pyrite-type SiN2, +1.2% uniaxial strain along [001]; hybrid DFT (HSE06); calculated density 4.281 g/cm³; average nearest-neighbour interatomic distance 1.599 angstrom; d_min(N–first shell) 1.457 angstrom; first-shell N bond distance (max.) 1.457 angstrom; average Poisson strain -0.180 %
tetragonal MnLa2C2 (I4/mmm); DFT (PBEsol); calculated density 6.408 g/cm³; average nearest-neighbour interatomic distance 2.151 angstrom; a-axis length 3.854 angstrom; unit cell dimension c 12.45 angstrom; mean distance d_avg of the 2 nearest atoms from the Mn site 1.807 angstrom
tetragonal La5KS8 (I-4); DFT (PBEsol); calculated density 5.040 g/cm³; average nearest-neighbour interatomic distance 2.892 angstrom; a-axis length 8.700 angstrom; unit cell dimension c 8.619 angstrom; mean distance d_avg of the 4 nearest atoms from the K site 3.036 angstrom
ZrFeZn5 (P4/mmm); DFT (r2SCAN); calculated density 6.966 g/cm³; average nearest-neighbour interatomic distance 2.580 angstrom; a-axis length 4.206 angstrom; unit cell dimension c 6.388 angstrom; mean distance d_avg of the 8 nearest atoms from the Fe site 2.487 angstrom
monoclinic Ni8SbP2 (C2/m); DFT (r2SCAN); calculated density 8.353 g/cm³; average nearest-neighbour interatomic distance 2.213 angstrom; a-axis length 6.696 angstrom; lattice parameter b 9.933 angstrom; unit cell dimension c 4.071 angstrom; conventional-cell β 106.4 degrees
hexagonal Hf2Cr3Si (P63/mmc); DFT (r2SCAN); calculated density 10.25 g/cm³; average nearest-neighbour interatomic distance 2.584 angstrom; a-axis length 4.955 angstrom; unit cell dimension c 8.242 angstrom; mean distance d_avg of the 16 nearest atoms from the Hf site 2.951 angstrom
orthorhombic stannous selenide (Imm2); rev-vdW-DF2; calculated density 6.009 g/cm³; average nearest-neighbour interatomic distance 2.997 angstrom; a-axis length 4.251 angstrom; unit cell dimension c 4.253 angstrom; mean distance d_avg of the 3 nearest atoms from the Se site 3.003 angstrom [expt.: SnSe (Pnma): density = 6.18 g/cm³ (theoretical (fully dense) density)]
tetragonal Ca4Sn3O10 (I4/mmm); hybrid DFT (HSE06); calculated density 4.980 g/cm³; average nearest-neighbour interatomic distance 2.126 angstrom; a-axis length 4.020 angstrom; unit cell dimension c 27.92 angstrom; mean distance d_avg of the 6 nearest atoms from the Sn site 2.013 angstrom